MACE-MPA-0 (machine-learned potential) run on monoclinic NbPt₆Ni₂ [C2/m], (100) face, d_slab = 11.0 Å finished: surface energy per unit area = 1.83 J/m2